DFT results

- ScIn2N3 in Imm2: PBEsol on HSE06 bands with spin–orbit coupling mean mobility of electrons over crystal directions at 300 K 661.1 cm² V⁻¹ s⁻¹, directionally averaged hole mobility at 300 K 28.41 cm² V⁻¹ s⁻¹
- trigonal Al1 Ca1 Ge1 H1 in P3m1: PBEsol on HSE06 bands with spin–orbit coupling mean mobility of electrons over crystal directions at 300 K 164.4 cm² V⁻¹ s⁻¹, mobility of electrons within the basal plane at T = 300 K 226.4 cm² V⁻¹ s⁻¹, electron mobility (∥ c, 300 K) 40.43 cm² V⁻¹ s⁻¹, directionally averaged hole mobility at 300 K 227.7 cm² V⁻¹ s⁻¹, hole mobility in the ab plane at 300 K 255.1 cm² V⁻¹ s⁻¹, μh (∥ c, 300 K) 172.9 cm² V⁻¹ s⁻¹
- monoclinic ordered Sc0.25In0.25Al0.5N in P2/m: PBEsol on HSE06 bands with spin–orbit coupling mean mobility of electrons over crystal directions at 300 K 135.1 cm² V⁻¹ s⁻¹, electron mobility at 300 K averaged over directions in the strained plane 133.4 cm² V⁻¹ s⁻¹, cross-plane electron mobility (normal to the strained plane, 300 K) 138.4 cm² V⁻¹ s⁻¹, directionally averaged hole mobility at 300 K 86.66 cm² V⁻¹ s⁻¹, hole mobility at 300 K averaged over directions in the strained plane 49.47 cm² V⁻¹ s⁻¹, μh,⊥ (⊥ to strained plane, T = 300 K) 161.0 cm² V⁻¹ s⁻¹
- cubic ordered Sc0.75Al0.25N in Pm-3m, at 15 GPa: PBEsol on HSE06 bands with spin–orbit coupling mean mobility of electrons over crystal directions at 300 K 325.9 cm² V⁻¹ s⁻¹, directionally averaged hole mobility at 300 K 214.3 cm² V⁻¹ s⁻¹
- cubic Au1 In1 Zr1 in F-43m: PBEsol on HSE06 bands with spin–orbit coupling mean mobility of electrons over crystal directions at 300 K 494.2 cm² V⁻¹ s⁻¹
- InGa2P2As in I-4m2: PBEsol on HSE06 bands with spin–orbit coupling mean mobility of electrons over crystal directions at 300 K 3496 cm² V⁻¹ s⁻¹, mobility of electrons within the basal plane at T = 300 K 3622 cm² V⁻¹ s⁻¹, electron mobility (∥ c, 300 K) 3242 cm² V⁻¹ s⁻¹, directionally averaged hole mobility at 300 K 333.3 cm² V⁻¹ s⁻¹, hole mobility in the ab plane at 300 K 368.1 cm² V⁻¹ s⁻¹, μh (∥ c, 300 K) 263.5 cm² V⁻¹ s⁻¹
- 2H-WS2 in P63/mmc, +2% uniaxial strain along [1-100]: PBEsol on HSE06 bands with spin–orbit coupling mean mobility of electrons over crystal directions at 300 K 299.3 cm² V⁻¹ s⁻¹, electron mobility μe in the loading direction at T = 300 K 421.4 cm² V⁻¹ s⁻¹, mean transverse electron mobility (⊥ to the loading axis, 300 K) 238.2 cm² V⁻¹ s⁻¹, directionally averaged hole mobility at 300 K 1053 cm² V⁻¹ s⁻¹, hole mobility parallel to the applied stress at 300 K 1441 cm² V⁻¹ s⁻¹, 300 K mobility of holes averaged over directions perpendicular to the stress 859.5 cm² V⁻¹ s⁻¹
- orthorhombic ordered Mg0.5Zn0.5S0.5Se0.5 in Pmm2, -1% biaxial strain in the (001) plane: PBEsol on HSE06 bands with spin–orbit coupling mean mobility of electrons over crystal directions at 300 K 346.9 cm² V⁻¹ s⁻¹, electron mobility at 300 K averaged over directions in the strained plane 344.6 cm² V⁻¹ s⁻¹, cross-plane electron mobility (normal to the strained plane, 300 K) 351.4 cm² V⁻¹ s⁻¹, directionally averaged hole mobility at 300 K 35.65 cm² V⁻¹ s⁻¹, hole mobility at 300 K averaged over directions in the strained plane 41.88 cm² V⁻¹ s⁻¹, μh,⊥ (⊥ to strained plane, T = 300 K) 23.17 cm² V⁻¹ s⁻¹